Relaxed structures from a DFT study of B2H6 adsorbed on hydroxylated monoclinic HfO2(001), with 7.6 bridging OH per nm²

They can include metastable forms and reference structures, such as a clean host or a free molecule. Learned potentials proposed many of the starting structures, and made any amorphous part.

A slab (B2H22Hf32O72), relaxed in r2SCAN+rVV10 with the first 36 atoms held:
128
Lattice="10.179 0 0 0 10.3684 0 0 0 32" pbc="T T F"
H 3.292 1.962 5
H 8.381 1.962 5.001
H 3.289 7.146 5
H 8.379 7.145 5
O 3.831 1.323 5.473
O 8.92 1.323 5.473
O 3.829 6.508 5.472
O 8.919 6.507 5.472
H 0.565 0.193 5.641
H 5.654 0.192 5.641
H 0.564 5.377 5.64
H 5.653 5.374 5.643
O 4.339 3.885 5.775
O 9.429 3.885 5.775
O 4.34 9.069 5.774
O 9.429 9.069 5.774
O 1.188 0.791 6.1
O 6.277 0.791 6.099
O 1.187 5.975 6.099
O 6.276 5.973 6.1
Hf 2.993 4.966 6.691
Hf 8.083 4.966 6.691
Hf 2.994 10.15 6.691
Hf 8.083 10.15 6.691
Hf 5.069 2.405 6.925
Hf 10.159 2.406 6.925
Hf 5.069 7.59 6.924
Hf 10.158 7.59 6.924
O 1.733 3.438 7.218
O 6.823 3.437 7.218
O 1.733 8.621 7.218
O 6.823 8.621 7.218
O 3.591 1.225 8.029
O 8.681 1.225 8.029
O 3.591 6.409 8.028
O 8.681 6.409 8.028
O 4.034 3.887 8.312
O 9.123 3.887 8.312
O 4.035 9.072 8.312
O 9.123 9.071 8.314
O 0.815 1.643 8.835
O 5.905 1.642 8.834
O 0.815 6.827 8.833
O 5.904 6.827 8.834
Hf 2.463 2.771 9.202
Hf 7.552 2.772 9.203
Hf 2.463 7.955 9.202
Hf 7.551 7.956 9.204
Hf 4.702 0.217 9.657
Hf 9.789 0.218 9.655
Hf 4.699 5.402 9.655
Hf 9.789 5.402 9.654
O 1.296 4.257 9.947
O 6.385 4.257 9.948
O 1.299 9.444 9.944
O 6.388 9.443 9.951
O 3.131 1.327 10.598
O 8.218 1.327 10.599
O 3.13 6.512 10.596
O 8.218 6.512 10.597
O 3.621 3.839 10.877
O 8.711 3.839 10.875
O 3.625 9.023 10.877
O 8.712 9.024 10.883
O 0.363 0.904 11.532
O 5.453 0.904 11.536
O 0.362 6.089 11.53
O 5.452 6.089 11.532
Hf 2.054 4.948 11.819
Hf 7.144 4.949 11.819
Hf 2.054 10.13 11.819
Hf 7.149 10.135 11.826
Hf 4.282 2.397 12.273
Hf 9.378 2.4 12.272
Hf 4.293 7.586 12.272
Hf 9.376 7.582 12.274
O 0.856 3.514 12.629
O 5.943 3.511 12.627
O 0.865 8.683 12.616
O 5.959 8.69 12.628
O 2.704 1.278 13.171
O 7.802 1.286 13.178
O 2.719 6.462 13.167
O 7.799 6.468 13.172
O 3.169 3.943 13.441
O 8.257 3.95 13.433
O 3.175 9.128 13.437
O 8.272 9.14 13.457
O 4.989 1.759 14.266
O 10.086 1.76 14.262
O 5.004 6.943 14.274
O 10.096 6.928 14.261
Hf 1.676 2.761 14.548
Hf 6.758 2.76 14.537
Hf 1.683 7.934 14.532
Hf 6.769 7.951 14.55
Hf 3.739 0.214 14.79
Hf 8.837 0.229 14.813
Hf 3.75 5.397 14.789
Hf 8.836 5.395 14.788
O 0.479 4.395 15.347
O 5.57 4.397 15.341
O 0.483 9.555 15.306
O 5.565 9.588 15.332
O 2.402 1.3 15.723
O 7.419 1.263 15.713
O 2.401 6.472 15.716
O 7.497 6.481 15.72
H 6.189 10.234 15.732
H 1.101 5.004 15.795
H 6.193 5 15.795
H 1.085 10.132 15.814
O 8.008 3.832 15.977
O 2.921 3.851 16
O 2.911 9.031 15.996
O 8.006 9.037 16.02
H 8.565 8.377 16.439
H 3.461 3.2 16.453
H 8.531 3.227 16.508
H 3.444 8.386 16.467
H 9.928 1.211 16.886
B 9.341 1.242 17.929
H 8.46 0.282 17.998
H 8.862 2.262 18.308
H 9.823 9.191 18.461
H 10.164 0.796 18.853
B 9.304 10.168 18.895
H 8.765 10.184 19.953

A slab (B2H22Hf32O72), relaxed in r2SCAN+rVV10 with the first 36 atoms held:
128
Lattice="10.179 0 0 0 10.3684 0 0 0 32" pbc="T T F"
H 3.292 1.962 5
H 8.381 1.962 5.001
H 3.289 7.146 5
H 8.379 7.145 5
O 3.831 1.323 5.473
O 8.92 1.323 5.473
O 3.829 6.508 5.472
O 8.919 6.507 5.472
H 0.565 0.193 5.641
H 5.654 0.192 5.641
H 0.564 5.377 5.64
H 5.653 5.374 5.643
O 4.339 3.885 5.775
O 9.429 3.885 5.775
O 4.34 9.069 5.774
O 9.429 9.069 5.774
O 1.188 0.791 6.1
O 6.277 0.791 6.099
O 1.187 5.975 6.099
O 6.276 5.973 6.1
Hf 2.993 4.966 6.691
Hf 8.083 4.966 6.691
Hf 2.994 10.15 6.691
Hf 8.083 10.15 6.691
Hf 5.069 2.405 6.925
Hf 10.159 2.406 6.925
Hf 5.069 7.59 6.924
Hf 10.158 7.59 6.924
O 1.733 3.438 7.218
O 6.823 3.437 7.218
O 1.733 8.621 7.218
O 6.823 8.621 7.218
O 3.591 1.225 8.029
O 8.681 1.225 8.029
O 3.591 6.409 8.028
O 8.681 6.409 8.028
O 4.034 3.887 8.312
O 9.123 3.887 8.312
O 4.035 9.072 8.312
O 9.123 9.072 8.313
O 0.814 1.646 8.836
O 5.905 1.642 8.835
O 0.814 6.829 8.836
O 5.904 6.827 8.834
Hf 2.463 2.771 9.203
Hf 7.552 2.772 9.203
Hf 2.463 7.956 9.202
Hf 7.551 7.956 9.203
Hf 4.701 0.217 9.657
Hf 9.789 0.218 9.655
Hf 4.699 5.402 9.655
Hf 9.788 5.401 9.655
O 1.298 4.258 9.946
O 6.385 4.257 9.948
O 1.302 9.449 9.94
O 6.388 9.442 9.95
O 3.13 1.327 10.598
O 8.219 1.327 10.598
O 3.13 6.511 10.596
O 8.218 6.512 10.598
O 3.621 3.839 10.877
O 8.71 3.839 10.876
O 3.625 9.023 10.877
O 8.713 9.024 10.879
O 0.36 0.9 11.536
O 5.452 0.904 11.536
O 0.358 6.082 11.534
O 5.453 6.09 11.531
Hf 2.055 4.949 11.818
Hf 7.145 4.949 11.82
Hf 2.055 10.13 11.818
Hf 7.148 10.134 11.825
Hf 4.283 2.398 12.273
Hf 9.375 2.399 12.273
Hf 4.294 7.585 12.272
Hf 9.377 7.583 12.272
O 0.859 3.508 12.626
O 5.941 3.514 12.628
O 0.877 8.668 12.601
O 5.956 8.692 12.629
O 2.705 1.278 13.173
O 7.8 1.286 13.174
O 2.72 6.463 13.169
O 7.8 6.468 13.173
O 3.168 3.947 13.439
O 8.258 3.95 13.436
O 3.178 9.13 13.441
O 8.269 9.139 13.449
O 4.986 1.763 14.271
O 10.081 1.768 14.267
O 5.007 6.941 14.272
O 10.094 6.936 14.266
Hf 1.673 2.764 14.54
Hf 6.759 2.764 14.543
Hf 1.683 7.934 14.531
Hf 6.774 7.948 14.549
Hf 3.745 0.211 14.79
Hf 8.828 0.229 14.809
Hf 3.752 5.397 14.79
Hf 8.836 5.397 14.79
O 0.485 4.4 15.337
O 5.572 4.4 15.35
O 0.492 9.579 15.259
O 5.568 9.585 15.334
O 2.384 1.285 15.721
O 7.428 1.278 15.708
O 2.408 6.477 15.718
O 7.492 6.476 15.721
H 1.104 10.209 15.69
H 1.104 5.002 15.797
H 6.195 5.01 15.797
H 6.19 10.218 15.757
O 2.919 3.842 15.992
O 8.019 3.836 15.989
O 2.908 9.038 16.007
O 8.017 9.037 16.006
H 3.456 3.204 16.468
H 8.566 3.202 16.461
H 3.443 8.383 16.462
H 8.551 8.397 16.483
H 9.8 1.239 17.035
H 1.37 0.455 17.788
B 0.365 1.271 17.973
H 0.321 9.132 18.293
H 0.77 2.317 18.366
B 0.772 10.136 18.742
H 9.973 0.623 18.965
H 1.487 10.136 19.691

A slab (B2H22Hf32O72), relaxed in r2SCAN+rVV10 with the first 36 atoms held:
128
Lattice="10.179 0 0 0 10.3684 0 0 0 32" pbc="T T F"
H 3.292 1.962 5
H 8.381 1.962 5.001
H 3.289 7.146 5
H 8.379 7.145 5
O 3.831 1.323 5.473
O 8.92 1.323 5.473
O 3.829 6.508 5.472
O 8.919 6.507 5.472
H 0.565 0.193 5.641
H 5.654 0.192 5.641
H 0.564 5.377 5.64
H 5.653 5.374 5.643
O 4.339 3.885 5.775
O 9.429 3.885 5.775
O 4.34 9.069 5.774
O 9.429 9.069 5.774
O 1.188 0.791 6.1
O 6.277 0.791 6.099
O 1.187 5.975 6.099
O 6.276 5.973 6.1
Hf 2.993 4.966 6.691
Hf 8.083 4.966 6.691
Hf 2.994 10.15 6.691
Hf 8.083 10.15 6.691
Hf 5.069 2.405 6.925
Hf 10.159 2.406 6.925
Hf 5.069 7.59 6.924
Hf 10.158 7.59 6.924
O 1.733 3.438 7.218
O 6.823 3.437 7.218
O 1.733 8.621 7.218
O 6.823 8.621 7.218
O 3.591 1.225 8.029
O 8.681 1.225 8.029
O 3.591 6.409 8.028
O 8.681 6.409 8.028
O 4.034 3.887 8.312
O 9.123 3.887 8.312
O 4.035 9.072 8.312
O 9.123 9.071 8.313
O 0.815 1.643 8.834
O 5.905 1.642 8.835
O 0.815 6.827 8.833
O 5.904 6.827 8.834
Hf 2.463 2.771 9.203
Hf 7.552 2.772 9.203
Hf 2.463 7.955 9.202
Hf 7.551 7.956 9.204
Hf 4.701 0.217 9.657
Hf 9.789 0.218 9.655
Hf 4.699 5.402 9.655
Hf 9.788 5.402 9.654
O 1.297 4.259 9.945
O 6.386 4.258 9.947
O 1.298 9.443 9.945
O 6.388 9.442 9.951
O 3.131 1.327 10.598
O 8.219 1.327 10.598
O 3.13 6.511 10.596
O 8.218 6.512 10.598
O 3.621 3.839 10.877
O 8.711 3.84 10.875
O 3.624 9.023 10.878
O 8.712 9.024 10.882
O 0.363 0.904 11.53
O 5.453 0.904 11.536
O 0.362 6.09 11.53
O 5.453 6.09 11.532
Hf 2.055 4.949 11.817
Hf 7.145 4.949 11.82
Hf 2.054 10.13 11.819
Hf 7.148 10.134 11.827
Hf 4.285 2.397 12.273
Hf 9.376 2.397 12.271
Hf 4.293 7.586 12.273
Hf 9.375 7.583 12.274
O 0.859 3.511 12.622
O 5.943 3.512 12.626
O 0.863 8.686 12.62
O 5.956 8.693 12.631
O 2.705 1.279 13.172
O 7.802 1.284 13.174
O 2.718 6.463 13.168
O 7.798 6.468 13.173
O 3.17 3.945 13.442
O 8.259 3.949 13.436
O 3.174 9.129 13.439
O 8.269 9.139 13.455
O 4.989 1.76 14.268
O 10.089 1.757 14.258
O 5.003 6.943 14.274
O 10.094 6.929 14.261
Hf 1.675 2.763 14.535
Hf 6.761 2.76 14.539
Hf 1.679 7.936 14.534
Hf 6.769 7.951 14.552
Hf 3.74 0.214 14.793
Hf 8.834 0.225 14.814
Hf 3.747 5.401 14.79
Hf 8.834 5.396 14.79
O 0.485 4.396 15.333
O 5.566 4.394 15.345
O 0.477 9.552 15.317
O 5.563 9.587 15.337
O 2.405 1.308 15.726
O 7.436 1.277 15.707
O 2.397 6.473 15.717
O 7.493 6.479 15.72
H 1.1 5.006 15.789
H 6.187 4.996 15.803
H 1.074 10.112 15.846
H 6.186 10.215 15.762
O 2.919 3.85 16.009
O 8.013 3.837 15.988
O 2.906 9.035 15.998
O 8.003 9.039 16.014
H 3.51 3.198 16.395
H 8.551 3.214 16.483
H 3.433 8.395 16.482
H 8.544 8.39 16.471
H 9.806 1.409 17
H 1.302 2.311 17.766
B 0.388 1.387 17.924
H 0.903 0.372 18.264
H 0.074 3.856 18.337
B 0.645 2.897 18.747
H 9.958 1.928 18.958
H 1.37 2.95 19.687

A slab (B2H22Hf32O72), relaxed in r2SCAN+rVV10 with the first 36 atoms held:
128
Lattice="10.179 0 0 0 10.3684 0 0 0 32" pbc="T T F"
H 3.292 1.962 5
H 8.381 1.962 5.001
H 3.289 7.146 5
H 8.379 7.145 5
O 3.831 1.323 5.473
O 8.92 1.323 5.473
O 3.829 6.508 5.472
O 8.919 6.507 5.472
H 0.565 0.193 5.641
H 5.654 0.192 5.641
H 0.564 5.377 5.64
H 5.653 5.374 5.643
O 4.339 3.885 5.775
O 9.429 3.885 5.775
O 4.34 9.069 5.774
O 9.429 9.069 5.774
O 1.188 0.791 6.1
O 6.277 0.791 6.099
O 1.187 5.975 6.099
O 6.276 5.973 6.1
Hf 2.993 4.966 6.691
Hf 8.083 4.966 6.691
Hf 2.994 10.15 6.691
Hf 8.083 10.15 6.691
Hf 5.069 2.405 6.925
Hf 10.159 2.406 6.925
Hf 5.069 7.59 6.924
Hf 10.158 7.59 6.924
O 1.733 3.438 7.218
O 6.823 3.437 7.218
O 1.733 8.621 7.218
O 6.823 8.621 7.218
O 3.591 1.225 8.029
O 8.681 1.225 8.029
O 3.591 6.409 8.028
O 8.681 6.409 8.028
O 4.035 3.887 8.313
O 9.122 3.889 8.315
O 4.034 9.07 8.31
O 9.124 9.07 8.308
O 0.816 1.645 8.834
O 5.906 1.641 8.827
O 0.812 6.829 8.838
O 5.908 6.823 8.833
Hf 2.463 2.774 9.204
Hf 7.549 2.775 9.202
Hf 2.463 7.954 9.2
Hf 7.555 7.953 9.203
Hf 9.791 0.215 9.649
Hf 4.695 0.22 9.65
Hf 4.704 5.401 9.658
Hf 9.789 5.401 9.662
O 1.299 4.264 9.944
O 1.299 9.442 9.943
O 6.383 9.437 9.94
O 6.387 4.258 9.959
O 3.127 1.326 10.597
O 8.221 1.326 10.586
O 3.131 6.513 10.6
O 8.212 6.51 10.62
O 3.624 3.841 10.879
O 8.709 3.842 10.88
O 3.62 9.024 10.875
O 8.712 9.014 10.866
O 0.357 0.897 11.529
O 5.463 0.919 11.507
O 0.358 6.082 11.541
O 5.457 6.098 11.535
Hf 2.061 4.948 11.825
Hf 7.148 4.955 11.838
Hf 2.046 10.125 11.82
Hf 7.153 10.147 11.793
Hf 4.287 2.39 12.271
Hf 9.393 2.409 12.265
Hf 4.27 7.578 12.27
Hf 9.368 7.573 12.288
O 0.882 3.497 12.609
O 5.955 3.51 12.628
O 0.844 8.683 12.623
O 5.928 8.721 12.629
O 7.814 1.291 13.148
O 2.706 1.276 13.165
O 2.709 6.46 13.175
O 7.773 6.471 13.24
O 3.186 3.947 13.449
O 8.292 3.966 13.447
O 3.155 9.121 13.436
O 8.249 9.15 13.402
O 5.016 1.7 14.219
O 10.097 1.767 14.254
O 4.999 6.941 14.255
O 10.072 6.927 14.276
Hf 6.772 2.732 14.511
Hf 1.694 2.754 14.538
Hf 6.726 8.003 14.49
Hf 1.667 7.938 14.557
Hf 3.737 0.202 14.789
Hf 8.855 0.218 14.762
Hf 3.748 5.4 14.813
Hf 8.856 5.377 14.848
O 5.527 4.297 15.299
O 0.49 4.386 15.293
O 0.505 9.608 15.313
O 5.562 9.593 15.344
O 2.407 1.295 15.718
O 7.475 1.252 15.694
O 2.385 6.473 15.716
H 6.206 10.238 15.716
H 1.086 4.963 15.81
O 7.405 6.493 15.787
H 1.123 10.212 15.774
O 8.044 8.987 15.855
O 7.974 3.793 15.952
O 2.882 3.857 16.009
O 2.926 9.017 15.987
H 5.894 4.571 16.161
H 3.391 3.239 16.538
H 3.418 8.4 16.534
H 8.362 3.249 16.64
H 8.175 8.629 16.743
H 9.095 5.876 17.021
B 7.952 6.413 17.122
H 5.57 6.421 17.547
H 7.437 5.465 17.845
H 8.059 7.417 17.782
H 5.874 4.451 17.963
B 6.161 5.603 18.213
H 6.251 5.858 19.378

A slab (B2H22Hf32O72), relaxed in r2SCAN+rVV10 with the first 36 atoms held:
128
Lattice="10.179 0 0 0 10.3684 0 0 0 32" pbc="T T F"
H 3.292 1.962 5
H 8.381 1.962 5.001
H 3.289 7.146 5
H 8.379 7.145 5
O 3.831 1.323 5.473
O 8.92 1.323 5.473
O 3.829 6.508 5.472
O 8.919 6.507 5.472
H 0.565 0.193 5.641
H 5.654 0.192 5.641
H 0.564 5.377 5.64
H 5.653 5.374 5.643
O 4.339 3.885 5.775
O 9.429 3.885 5.775
O 4.34 9.069 5.774
O 9.429 9.069 5.774
O 1.188 0.791 6.1
O 6.277 0.791 6.099
O 1.187 5.975 6.099
O 6.276 5.973 6.1
Hf 2.993 4.966 6.691
Hf 8.083 4.966 6.691
Hf 2.994 10.15 6.691
Hf 8.083 10.15 6.691
Hf 5.069 2.405 6.925
Hf 10.159 2.406 6.925
Hf 5.069 7.59 6.924
Hf 10.158 7.59 6.924
O 1.733 3.438 7.218
O 6.823 3.437 7.218
O 1.733 8.621 7.218
O 6.823 8.621 7.218
O 3.591 1.225 8.029
O 8.681 1.225 8.029
O 3.591 6.409 8.028
O 8.681 6.409 8.028
O 4.034 3.885 8.308
O 9.123 3.886 8.31
O 4.032 9.073 8.315
O 9.127 9.072 8.311
O 0.819 1.639 8.834
O 5.901 1.645 8.839
O 0.816 6.826 8.829
O 5.905 6.83 8.834
Hf 2.466 2.769 9.203
Hf 7.553 2.769 9.2
Hf 2.458 7.96 9.204
Hf 7.553 7.958 9.202
Hf 4.701 5.399 9.648
Hf 9.784 5.403 9.65
Hf 4.698 0.217 9.662
Hf 9.796 0.216 9.659
O 1.292 4.251 9.943
O 6.388 4.257 9.941
O 6.39 9.453 9.936
O 1.299 9.442 9.963
O 3.122 1.327 10.621
O 8.222 1.327 10.6
O 3.13 6.51 10.588
O 8.217 6.51 10.594
O 3.622 3.832 10.865
O 8.709 3.838 10.876
O 3.619 9.028 10.885
O 8.715 9.024 10.873
O 0.368 0.913 11.539
O 5.445 0.896 11.542
O 0.373 6.102 11.509
O 5.444 6.076 11.527
Hf 7.135 4.938 11.818
Hf 2.062 4.961 11.795
Hf 2.064 10.145 11.845
Hf 7.147 10.128 11.818
Hf 4.28 2.391 12.289
Hf 9.357 2.391 12.271
Hf 4.298 7.587 12.265
Hf 9.382 7.579 12.266
O 0.835 3.533 12.633
O 5.936 3.501 12.626
O 0.869 8.7 12.633
O 5.976 8.662 12.586
O 2.693 1.292 13.245
O 7.791 1.272 13.173
O 2.714 6.478 13.154
O 7.805 6.453 13.157
O 8.246 3.933 13.439
O 3.154 3.968 13.4
O 8.275 9.124 13.435
O 3.206 9.154 13.462
O 5.009 6.933 14.243
O 10.1 6.905 14.226
O 4.983 1.756 14.273
O 10.083 1.753 14.261
Hf 1.629 2.826 14.501
Hf 1.682 7.92 14.52
Hf 6.785 7.92 14.515
Hf 6.759 2.754 14.563
Hf 8.826 0.208 14.8
Hf 3.754 5.399 14.769
Hf 8.834 5.387 14.783
Hf 3.781 0.204 14.859
O 5.597 9.56 15.223
O 0.488 4.428 15.334
O 5.58 4.413 15.321
O 0.418 9.477 15.35
O 7.497 1.296 15.72
H 1.121 5.058 15.749
O 2.377 6.44 15.699
O 7.504 6.475 15.712
O 2.266 1.273 15.757
H 6.196 5.006 15.797
H 6.162 10.099 15.81
O 2.948 3.808 15.903
O 8.016 3.843 15.989
O 2.887 8.998 15.964
O 7.957 9.033 15.997
H 0.937 9.864 16.075
H 8.5 3.223 16.54
H 3.504 3.262 16.482
H 8.481 8.397 16.49
H 3.225 8.501 16.711
H 4.336 0.406 16.945
B 1.929 1.307 17.169
H 4.659 2.39 17.234
H 1.25 2.261 17.477
H 1.552 0.248 17.617
B 4.229 1.363 17.7
H 2.985 1.591 17.976
H 4.667 1.064 18.773
